GaIn4Sb5 (Imm2, no. 44), -2.4% equibiaxial strain in (001) by PET-OMAD-S (machine-learned potential) → lowest optical phonon at the zone centre (negative if imaginary) 32.31 cm⁻¹
AlPd2Pt (P4/mmm, no. 123) by PBEsol → lowest optical phonon at the zone centre (negative if imaginary) 113.5 cm⁻¹